DFT results

Compound, Case, Functional, Remark, Result
LaF3 surface with (0001) orientation, "ligand transfer F* + NbCl5 → Cl* + NbFCl4, which hands Cl to a top La atom (originally bonded to 9 F), 1.33 nm^2 surface supercell", RPBE//r2SCAN+rVV10, r2SCAN+rVV10 missed its lab check on barriers; a higher saddle may lie on the way; a lower path may exist; a more strongly bound state lies off this path, "maximum energy climb along the path through desorption, from any state to a later one 1.12 eV"
adsorbate-free InP(110), "etch step *In + *PH2 + HBr(g) → *In-Br + PH3(g) (HBr turning PH2 into PH3; once the site has reacted with 2 HBr), 1.47 nm^2 surface supercell", HSE06-D3(BJ)//r2SCAN+rVV10, not checked against measurements; a better way to the gas may need less; a lower path may exist; the reference surface relaxed to a lower form, "maximum energy climb along the path through desorption, from any state to a later one 1.34 eV"
β-Si3N4(0001) surface with 6.0 NH2 and 6.0 NH groups per nm², "etch step (*N)2(*NH)SiF + HF(g) + H2O(g) → (*N)(*NH)SiF2 + *NH + H2O(g) (HF breaking the Si-N back bond (to *N), with H2O as the proton's relay), 1.50 nm^2 surface supercell", rev-vdW-DF2//r2SCAN+rVV10, r2SCAN+rVV10 missed its lab check on barriers; a barrierless path may exist; a better way to the gas may need less; a higher saddle may lie on the way; the saddle covers only a later part of the step, "maximum energy climb along the path through desorption, from any state to a later one 1.53 eV"
"OH-terminated a-SiO2, 4.1 OH/nm²", "etch step (*O)3Si(OH) + HF(g) + H2O(g) → (*O)2SiF(OH) + *OH + H2O(g) (HF breaking the Si-O back bond, with H2O as the proton's relay), site with one Si atom initially bonded to four O atoms (1.60, 1.63, 1.64, 1.64 Å), 1.45 nm² surface cell", rev-vdW-DF2//r2SCAN+rVV10, "r2SCAN+rVV10 missed its lab check on barriers; a better way to the gas may need less; a higher saddle may lie on the way; one patch of a glass that a learned potential made; one site of one small amorphous model; the surface is metastable, as it has a lower form", "maximum energy climb along the path through desorption, from any state to a later one 1.47 eV"
inward diffusion of H at the Cu(100) surface, "the most weakly bound atom of an adsorbed layer of 15.4 H atoms/nm² (9 per cell), with the others left on the surface, from its most stable site on the surface to that up to 2.15 Å deep", rev-vdW-DF2, not checked against measurements; a lower minimum on the outer side makes the barrier from there higher; the saddle leads to a state with another adatom moved, overall ΔE‡ (no ZPE correction) 0.30 eV
"Ge(111) with a full layer of H, one on each top Ge atom", "etch step (*Ge)GeH2(OH) + H(g) → *Ge• + GeH3(OH)(g) (H• breaking the last Ge-Ge back bond), 1.25 nm^2 surface supercell", HSE06-D3(BJ)//r2SCAN+rVV10, this method missed its lab check on barriers; no saddle was found; semilocal DFT tends to lower or remove radicals' barriers, "maximum energy climb along the path through desorption, from any state to a later one 0.35 eV"
C penetration into Ti(0001), "carbon at 1.9 atoms per nm², moving from its lowest energy minimum at depths up to 2.15 Å to its lowest at depths of 2.15 to 4.3 Å", BEEF-vdW on rescaled rev-vdW-DF2 geometries, "the same calculation in rev-vdW-DF2 missed its lab check; magnetic, but relaxed without spin; a whole plane shifted sideways, so it may depend on the slab's size", overall ΔE‡ (no ZPE correction) 1.31 eV
inward diffusion of N at the Si-terminated tetragonal WSi2(112) surface, "the most weakly bound atom of an adsorbed layer of 9.7 N atoms/nm² (8 per cell), with the others left on the surface, from its most stable site on the surface to that up to 2.15 Å deep", rev-vdW-DF2, "not checked against measurements; the layer reconstructs the surface, and other reconstructions may be lower; metastable, as a structure with one of the layer's atoms under the surface lies lower; the highest saddle may be that of a move along the surface", overall ΔE‡ (no ZPE correction) 1.38 eV; ZPE correction to the activation energy -0.05 eV; pre-exponential factor at 300 °C 1.1e+13 s⁻¹
H diffusing outward at the Al-terminated γ-phase TiAl(110) surface, "indices of the four-atom cell, the most weakly bound atom of an adsorbed layer of 10.2 H atoms/nm² (7 per cell), with the others left on the surface, from its most stable site up to 2.15 Å deep to that on the surface", RPBE on rescaled rev-vdW-DF2 geometries, not checked against measurements, overall ΔE‡ (no ZPE correction) 0.74 eV
"fluorinated α-Al2O3(0001), with 15.3 F per nm²", "ligand transfer F* + TiCl4 → Cl* + TiFCl3, which hands Cl to a top Al atom (originally bonded to 3 O and 3 F; already with 1 Cl in place of as many F), 1.37 nm² cell", r2SCAN+rVV10, this method missed its lab check on barriers; a higher saddle may lie on the way; a surface atom is also pulled from its site; the product has a lower form, "maximum energy climb along the path through desorption, from any state to a later one 2.69 eV"
hydroxylated m-HfO2(-111) with 2.3 terminal and 2.3 bridging OH per nm², "reaction O-H* + O-SiH2(NEt2)* → (O)2SiH2* + HNEt2 (later ligand exchange; following O-H* + SiH2(NEt2)2 → O-SiH2(NEt2)* + HNEt2; the grafted Si is bonded to one O of the surface), slab area 1.31 nm² per cell", HSE06-D3(BJ)//r2SCAN+rVV10, "r2SCAN+rVV10 missed its lab check on barriers; other bonds change too; the path ends above the lowest product, and the step's own rise may be far lower", "largest energy rise from any state to any later state along the reaction coordinate, including product desorption 1.30 eV"
InF3(01-12), "ligand transfer F* + BCl3 → Cl* + BFCl2, which hands Cl to a top In atom (originally bonded to 6 F; already with 2 Cl in place of as many F), 1.17 nm² cell", RPBE//r2SCAN+rVV10, r2SCAN+rVV10 missed its lab check on barriers; other bonds change too; the product has a lower form; the saddle may be that of another motion, "maximum energy climb along the path through desorption, from any state to a later one 0.90 eV"